{"formula": "Au4Ag5Mg", "sg": "P-1", "xc": "r²SCAN", "charge-current spin polarization Pj (majority spin positive) [%]": 0.00, "minimum plasma frequency over all directions [eV]": 7.09, "highest Drude plasma frequency along any direction [eV]": 7.86, "resistivity × mean free path (ρλ) [10⁻¹⁶ Ω m²]": 10.8, "product of bulk resistivity and mean free path along the most favourable axis [10⁻¹⁶ Ω m²]": 10.0, "ρλ along the worst axis [10⁻¹⁶ Ω m²]": 12.0}
{"formula": "Ag3CuCl4", "sg": "Pmn21", "xc": "r²SCAN+rVV10", "theoretical min. direct gap [eV]": 0.75}
{"formula": "ZnCd2Te3", "sg": "Imm2", "xc": "r²SCAN+rVV10", "bulk modulus K [GPa]": 46}
{"formula": "ScAl3N4", "sg": "I-42m", "xc": "HSE06", "formation energy from the elements [eV atom⁻¹]": -1.5}
{"formula": "Ag3SbSe4", "sg": "I-42m", "xc": "r²SCAN+rVV10", "formation energy from the elements [eV atom⁻¹]": -0.1}
{"formula": "BaSb2O6", "sg": "Cmcm", "xc": "r²SCAN", "magnetization M [μ_B/atom]": 0.0}
{"formula": "ZnBeTe2", "sg": "I-42d", "xc": "DD-r²SCANH with spin-orbit coupling", "DD-r2SCANH minimum direct gap minus fundamental gap [eV]": 0.08}
{"formula": "Mg2AlSbN4", "sg": "Pmn21", "xc": "r²SCAN", "magnetization M [μ_B/atom]": 0.0}
{"formula": "ZrCu2Te3", "sg": "C2/m", "xc": "PBEsol", "mean atomic volume [Å³ per atom]": 24}
{"formula": "UNa2Se3", "sg": "C2/m", "xc": "r²SCAN+U", "ρ [g/cm^3]": 5.45, "energy relative to competing phases [meV per atom]": -66}
{"formula": "Sr3MoO6", "sg": "R-3", "xc": "HSE06", "theoretical band-gap energy [eV]": 3.9}
{"formula": "Co3Sc2Si5", "sg": "C2/c", "xc": "r²SCAN", "formation energy from the elements [eV atom⁻¹]": -0.7}
{"formula": "Mn4Fe2Ga3", "sg": "C2/m", "xc": "r²SCAN", "bulk modulus K [GPa]": 109}
{"formula": "HfCa2O4", "sg": "P42/ncm", "xc": "r²SCAN", "ρ [g/cm^3]": 5.51, "energy relative to competing phases [meV per atom]": 69, "cohesive energy per atom [eV atom⁻¹]": 6.59}
{"formula": "CsYSe2O6", "sg": "Pa-3", "case": "(100)-oriented surface", "xc": "r²SCAN", "VBM depth below vacuum [eV]": 6.5}
{"formula": "Ti2HfN", "sg": "Cmmm", "xc": "r²SCAN", "ρ [g/cm^3]": 8.07, "energy relative to competing phases [meV per atom]": -24, "cohesive energy per atom [eV atom⁻¹]": 6.25, "electronic DOS g(EF) [per eV per atom]": 0.39}
{"formula": "Lu3Au3Sb4", "sg": "I-43d", "xc": "r²SCAN's bands fitted to HSE06's (with spin-orbit coupling)", "HSE06+SOC band gap of the bands used [eV]": 0.92}
{"formula": "rock salt CaS", "xc": "Slack's formula on r²SCAN's elastic constants", "κ_lat at 300 K from Slack's equation [W/mK]": 40.5}
{"formula": "Al2CoMn2B2", "sg": "Cmmm", "xc": "r²SCAN", "ρ [g/cm^3]": 5.72, "energy relative to competing phases [meV per atom]": 19, "cohesive energy per atom [eV atom⁻¹]": 4.83, "electronic DOS g(EF) [per eV per atom]": 0.37}
{"formula": "CoFeO5P", "sg": "Pnma", "xc": "r²SCAN+U", "magnetization M [μ_B/atom]": 0.0}
{"formula": "Nb2SrO4", "sg": "Pbcm", "xc": "r²SCAN", "fraction of the positive contribution to thermal expansion canceled by modes with negative Grüneisen parameters at 300 K (r2SCAN) [%]": 0.00, "αV/3 at 300 K (r2SCAN, full QHA) [ppm/K]": 6.3, "mean (∂P/∂T)_V (300–1000 K, r2SCAN) [MPa/K]": 3.42}
{"formula": "4H-PbI2", "sg": "P63mc", "xc": "Boltzmann equation in r²SCAN+rVV10", "coherence fraction κC/(κP + κC) at 300 K from r2SCAN BTE calculations [%]": 7.69, "anisotropy factor κ_lat(max)/κ_lat(min) at T = 300 K from the BTE with the r2SCAN meta-GGA": 2.24, "smallest principal value of the lattice thermal conductivity tensor at 300 K from the Boltzmann transport equation with r²SCAN [W/mK]": 0.38, "average phonon linewidth-to-frequency ratio at 300 K from the Boltzmann transport equation with r2SCAN [%]": 4.65, "mean lattice contribution to the thermal conductivity at 300 K in r2SCAN (r2SCAN+vdW for layered and chain materials) [W/mK]": 0.70}
{"formula": "V3N2", "sg": "R-3c", "xc": "r²SCAN", "magnetization M [μ_B/atom]": 0.0}
{"formula": "Nb5Al2C3", "sg": "R-3m", "case": "(10-11) surface", "xc": "r²SCAN+rVV10", "E_surf [J/m^2]": 2.7}